DFT results

a t-ZrO₂ (110) slab in vacuum (P42/nmc, 6 cation layers) (indexed with a = 3.6 Å, b = 3.6 Å, c = 5.2 Å, clean (1×2) slab, symmetry fixed) was studied in PBEsol on r²SCAN+rVV10 geometries (remark: not checked against measurements), where its energy of the uncleaved crystal above the bulk monoclinic phase (space group P21/c) equals 78.7 meV per cation.

Within transition-state theory on RPBE//r²SCAN+rVV10, the reaction O-H* + (O)2Hf(C5H5)(NMe2)* → (O)3Hf(C5H5)* + HNMe2 (later ligand exchange; following O-H* + HfCp(NMe2)3 → O-Hf(C5H5)(NMe2)2* + HNMe2 and then O-H* + O-Hf(C5H5)(NMe2)2* → (O)2Hf(C5H5)(NMe2)* + HNMe2; the grafted Hf is bonded to two O of the surface) on amorphous SiO2 with 4.1 OH per nm² (1.45 nm² cell) (remark: r2SCAN+rVV10 missed its lab check on barriers; a lower path may exist; may be largely strain; one patch of a glass that a learned potential made) is found to have a log10 k (k in s⁻¹) at 100 °C of -35.7, a log10 k (k in s⁻¹) at 200 °C of -25.8, a log10 k (k in s⁻¹) at 300 °C of -19.3 and a log10 k (k in s⁻¹) at 400 °C of -14.7.

Within r2SCAN, an O atom (bonded to 1 In, 1 Ga and 1 Zn; 3.26 Å from the defect) at interstitial H (charge -1; as H on metal; nearest metals Zn at 1.7 Å, Zn at 2.1 Å, Ga at 2.5 Å, In at 3.2 Å and Zn at 3.4 Å) in In-Ga-Zn oxide (amorphous, 1:3:2 metal atomic ratio) (remark: such values missed their lab check; a learned potential made the glass; usually not the lowest form at this charge) is found to have a ¹⁷O C_Q of 5.74 MHz and an electric field gradient asymmetry parameter of 0.16.

Within r2SCAN, an O atom (neighbours Ga at 1.85 Å (which has 3 O), Ga at 1.88 Å (4 O), Zn at 2.01 Å (4 O); 2.07 Å from the defect) at an O vacancy (charge +1; the missing O was bonded to 1 Ga and 3 Zn; nearest metals Ga at 1.6 Å, Zn at 2.3 Å, Zn at 2.4 Å, Zn at 2.5 Å and Ga at 3.5 Å) in amorphous ternary oxide containing gallium and zinc in a mole ratio of 1 to 2 (remark: not checked against measurements; a learned potential made the glass; this form is never the stable one in HSE06) is found to have an oxygen-17 isotropic hyperfine coupling (HFC) of -25.4 MHz, a principal ¹⁷O hyperfine coupling constant of smallest magnitude of -16.2 MHz, a principal ¹⁷O HFCC (middle in magnitude) of -16.2 MHz and a ¹⁷O hyperfine coupling Azz (largest-magnitude principal value) of -43.7 MHz.

W at an interstitial site in α-Al₂O₃ (#167) (charge +1, spin 1/2, about Ci symmetry, nucleus: Al with 6 O at 1.79 to 2.22 Å and 1 W at 2.28 Å, 2.28 Å from the atom with the most spin, mean of 2 alike) was studied in PBEsol on HSE06 geometries, where its ²⁷Al CQ equals -12.4 MHz and its net unpaired spin inside the atomic Voronoi polyhedron equals 0.007 electrons.

Within r²SCAN-D4//ωB97X-D3(BJ), dissociative electron ionisation of an isolated Si(SiH₃)F₂ molecule into SiF₂⁺, neutral SiH₃ and 2 outgoing electrons (remark: not checked against measurements) is found to have a thermochemical threshold at 0 K of 11.83 eV.

Within r2SCAN, Ar diffusing interstitially in 3C-SiC (#216) (path: the lowest for long-range travel, charge 0) (remark: not checked against measurements) is found to have a diffusion barrier at -1.5% volume change under isotropic (hydrostatic) strain of 1.741 eV, a diffusion barrier at +1.5% volume change under isotropic (hydrostatic) strain of 1.610 eV, an activation energy for migration in the most favorable orientation, (001) biaxial strain of -2% of 1.803 eV, an activation energy for migration in the most favorable orientation, (001) biaxial strain of +2% of 1.550 eV, a migration energy at -1% strain under uniaxial stress along [110], most favorable orientation of 1.748 eV and a migration energy at +1% strain under uniaxial stress along [110], most favorable orientation of 1.648 eV.

Within scalar-relativistic r²SCAN, an isolated pair of neutral Be and P atoms (lowest electronic state found, spin-unrestricted) is found to have a spin-squared expectation value ⟨S²⟩ at 0.7 Å of 0.76, a spin-squared expectation value ⟨S²⟩ at 0.8 Å of 0.76, a spin-squared expectation value ⟨S²⟩ at 0.9 Å of 0.76, a spin-squared expectation value ⟨S²⟩ at 1 Å of 0.76, a spin-squared expectation value ⟨S²⟩ at 1.1 Å of 0.76 and a spin-squared expectation value ⟨S²⟩ at 1.2 Å of 0.76.

Within PBEsol, perovskite-type BaSnO₃ ((111) layer biaxially strained by -2%, C2/c space group, pseudocubic axes a, b, c sorted from shortest to longest) (remark: the same calculation in PBEsol on the r2SCAN+rVV10 structure missed its lab check; its symmetry isn't settled) is found to have an optical relative permittivity parallel to a of 4.84, an ε∞ along b of 4.84 and an optical-frequency dielectric constant for E ∥ c of 4.82.

the reaction Al(CH3)3Cl* → Al(CH3)2Cl* + CH3* on Al/Ni-terminated NiAl(110) was studied in rev-vdW-DF2 (remark: this method puts whole depositions too far uphill), where its reaction energy with each species adsorbed separately equals -0.54 eV.

Within HSE06, a Ti–vacancy defect pair (Ti_Hf–V_O) in monoclinic HfO₂ (#14) (charge -1, spin 1/2, on the O site with 3 Hf at a mean 2.08 Å, about C1 symmetry, nucleus: Ti with 6 O at 2.04 to 2.41 Å, part of the defect and with the most spin) (remark: not checked against measurements) is found to have a nuclear quadrupole coupling constant CQ of ⁴⁷Ti of -29.3 MHz and an asymmetry parameter η of 0.77.

H atom transfer from adsorbed CH₃CCH₂ to the Al-terminated θ-CuAl₂(001) surface, leaving CH₃CCH* was studied in optB88-vdW//rev-vdW-DF2 (remark: the same calculation in rev-vdW-DF2 missed its lab check), where its forward barrier Ea,fwd, referenced to the adsorbed reactant equals 1.08 eV.